[GGA-PBE] Fe₃Ge₂ [R-3m, no. 166]: density = 7.67 g/cm³, energy above competing phases = -19 meV/atom, cohesive energy = 4.57 eV/atom, states at Fermi level = 0.69 per eV per atom